bare tungsten(110), reaction [C4H3N]H* + HfCp(NMe2)3 → [C4H3N]Hf(C5H5)(NMe2)2* + HNMe2 (HfCp(NMe2)3 = (cyclopentadienyl)tris(dimethylamido)hafnium) at a full inhibitor layer of pyrrole (bound by pyrrole → C4H4N* + ½ H2; 4.7 per nm²), lateral cell area 1.48 nm², under 10 Pa of gas by transition-state theory on optB88-vdW//r2SCAN+rVV10 (remark: not checked against measurements; an unconfirmed saddle; with estimated vibrations) → log10(net TOF / s⁻¹) at 150 °C, without competing reactions -8.4, log10(net TOF / s⁻¹) at 250 °C, without competing reactions -8.1, log10(net TOF / s⁻¹) at 350 °C, without competing reactions -7.9
bare ruthenium(0001), reaction HfCp2Cl2 → Hf(C5H5)2Cl* + Cl* (HfCp2Cl2 = dichlorobis(cyclopentadienyl)hafnium) at a full inhibitor layer of bis(dimethylamino)dimethylsilane (bound by SiMe2(NMe2)2 → SiC6H17N2* + ½ H2; 1.9 per nm²), lateral cell area 1.57 nm², under 10 Pa of gas by transition-state theory on optB88-vdW//r2SCAN+rVV10 (remark: not checked against measurements; a product has no bond to the surface, and might desorb; an unconfirmed saddle; its electronic state is in doubt; the inhibitors move aside, over an unknown barrier; the product can fall back, so it assumes a further step that takes 1 s; with estimated vibrations) → log10(net TOF / s⁻¹) at 150 °C, without competing reactions -18.1, log10(net TOF / s⁻¹) at 250 °C, without competing reactions -17.4, log10(net TOF / s⁻¹) at 350 °C, without competing reactions -16.9
clean TiN(100), reaction SiMe(NMe2)3 → C7H20N3Si* + H* (by C-H scission, on the surface's metal atoms; SiMe(NMe2)3 = tris(dimethylamino)(methyl)silane), lateral cell area 1.16 nm², under 10 Pa of gas by transition-state theory on r2SCAN+rVV10 (remark: this method missed its lab check on sticking probabilities; assumes that the H is carried off) → log10(net TOF / s⁻¹) at 150 °C, without competing reactions -7.9, log10(net TOF / s⁻¹) at 250 °C, without competing reactions -7.3, log10(net TOF / s⁻¹) at 350 °C, without competing reactions -6.8, log10(net TOF / s⁻¹) at 450 °C, without competing reactions -6.5
amorphous SiO2 with 4.1 OH per nm², reaction C2H2N3* + H* → triazole at a full inhibitor layer of 1,2,4-triazole (bound by triazole + OH* → C2H2N3* + H2O; 3.4 per nm²), 1.45 nm² cell by transition-state theory on r2SCAN+rVV10 (remark: this method missed its lab check on layers' densities and losses; a lower path may exist; one patch of a glass that a learned potential made; the adsorbed product is no minimum; the loss may only thin the layer; the products lie above the transition state; the slab has a lower form) → log10(net TOF / s⁻¹) at 150 °C, without competing reactions -5.5, log10(net TOF / s⁻¹) at 250 °C, without competing reactions -1.1, log10(net TOF / s⁻¹) at 350 °C, without competing reactions 1.9, log10(net TOF / s⁻¹) at 450 °C, without competing reactions 4.0
amorphous HfO2 surface with an OH density of 6.7 nm⁻², reaction [C4H9S]* + HfCp(NMe2)3 → NMe2* + [C4H9S]Hf(C5H5)(NMe2)2 (HfCp(NMe2)3 = (cyclopentadienyl)tris(dimethylamido)hafnium) at a full inhibitor layer of butanethiol (bound by BuSH + OH* → C4H9S* + H2O; 3.3 per nm²), lateral cell area 1.19 nm², under 10 Pa of gas by transition-state theory on ωB97M-V//r2SCAN+rVV10 (remark: not checked against measurements; from a constrained structure, not a true saddle; one patch of a glass that a learned potential made; with estimated vibrations) → log10(net TOF / s⁻¹) at 150 °C, without competing reactions -6.9, log10(net TOF / s⁻¹) at 250 °C, without competing reactions -6.3, log10(net TOF / s⁻¹) at 350 °C, without competing reactions -5.8
a-Si3N4 with 4.3 NH2/nm² and 4.3 NH/nm², reaction N-H* + Ru(EtCp)2 → N-Ru(EtCp)* + EtCpH (Ru(EtCp)2 = bis(ethylcyclopentadienyl)ruthenium) at a full inhibitor layer of 2,2,6,6-tetramethyl-3,5-heptanedione (enol) (bound by Hthd + NH2* → C11H19O2* + NH3; 1.7 per nm²), less one molecule per cell,, lateral cell area 1.16 nm², under 10 Pa of gas by transition-state theory on HSE06-D3(BJ)//r2SCAN+rVV10 (remark: not checked against measurements; crowded by its periodic images; its edge-sharing tetrahedra may be unusually reactive; one patch of a glass that a learned potential made; the product can fall back, so it assumes a further step that takes 1 s; the reference layer relaxed to a lower form; the slab has a lower form; with estimated vibrations) → log10(net TOF / s⁻¹) at 150 °C, without competing reactions -26.1, log10(net TOF / s⁻¹) at 250 °C, without competing reactions -20.5, log10(net TOF / s⁻¹) at 350 °C, without competing reactions -16.6
amorphous Ta2O5 surface with an OH density of 4.7 nm⁻², reaction BuPO3H2 → PC4H10O3* + H* (BuPO3H2 = butylphosphonic acid), lateral cell area 1.27 nm², under 10 Pa of gas by transition-state theory on r2SCAN+rVV10 (remark: this method missed its lab check on sticking probabilities; a higher saddle may lie on the way; no saddle was found; one patch of a glass that a learned potential made; the product can fall back, so it assumes a further step that takes 1 s; the slab has a lower form) → log10(net TOF / s⁻¹) at 150 °C, without competing reactions 4.3, log10(net TOF / s⁻¹) at 250 °C, without competing reactions 4.3, log10(net TOF / s⁻¹) at 350 °C, without competing reactions 3.7, log10(net TOF / s⁻¹) at 450 °C, without competing reactions 1.1
amorphous Al2O3 with 7.2 OH per nm², reaction [C6H6N]* + WCl5 → Cl* + [C6H6N]WCl4 at a full inhibitor layer of aniline (bound by aniline + OH* → C6H6N* + H2O; 4.5 per nm²), less one molecule per cell,, 1.11 nm² cell, gas at 10 Pa by transition-state theory on r2SCAN+rVV10 (remark: not checked against measurements; one patch of a glass that a learned potential made; the slab has a lower form; with estimated vibrations) → log10(net TOF / s⁻¹) at 250 °C, without competing reactions -1.5, log10(net TOF / s⁻¹) at 400 °C, without competing reactions -1.7, log10(net TOF / s⁻¹) at 550 °C, without competing reactions -1.7
Si(100)-(2×1), with one H on each dimer atom, reaction AsH3 → AsH2* + H* (opening one of the surface's Si-Si bonds), 1.18 nm² cell, gas at 10 Pa by transition-state theory on rev-vdW-DF2//r2SCAN+rVV10 (remark: this method missed its lab check on sticking probabilities) → log10(net TOF / s⁻¹) at 150 °C, without competing reactions -17.2, log10(net TOF / s⁻¹) at 250 °C, without competing reactions -13.7, log10(net TOF / s⁻¹) at 350 °C, without competing reactions -11.3, log10(net TOF / s⁻¹) at 450 °C, without competing reactions -9.5
bare copper(111), reaction Hf(OtBu)4 → Hf(OtBu)3* + OtBu* (Hf(OtBu)4 = tetrakis(tert-butoxo)hafnium) at a full inhibitor layer of butanethiol (bound by BuSH → C4H9S* + ½ H2; 6.1 per nm²), lateral cell area 1.48 nm², under 10 Pa of gas by transition-state theory on r2SCAN+rVV10 (remark: not checked against measurements; a higher saddle may lie on the way; a product has no bond to the surface, and might desorb; a surface atom is drawn up, over an unknown barrier; an inhibitor lifts off the surface, over an unknown barrier; an unconfirmed saddle; includes a rearrangement of the surface; the inhibitors move aside, over an unknown barrier; the product can fall back, so it assumes a further step that takes 1 s; with estimated vibrations) → log10(net TOF / s⁻¹) at 150 °C, without competing reactions -44.5, log10(net TOF / s⁻¹) at 250 °C, without competing reactions -39.1, log10(net TOF / s⁻¹) at 350 °C, without competing reactions -35.3
bare Co(0001), reaction Ru(EtCp)2 → Ru(EtCp)* + EtCp* (Ru(EtCp)2 = bis(ethylcyclopentadienyl)ruthenium) at a full inhibitor layer of acetic acid (bound by AcOH → C2H3O2* + ½ H2; 6.8 per nm²), less one molecule per cell,, 1.47 nm² cell, gas at 10 Pa by transition-state theory on optB88-vdW//r2SCAN+rVV10 (remark: not checked against measurements; from a constrained structure, not a true saddle; the final products' energy is unknown; the inhibitors move aside, over an unknown barrier; with estimated vibrations) → log10(net TOF / s⁻¹) at 150 °C, without competing reactions -43.3, log10(net TOF / s⁻¹) at 250 °C, without competing reactions -35.2, log10(net TOF / s⁻¹) at 350 °C, without competing reactions -29.8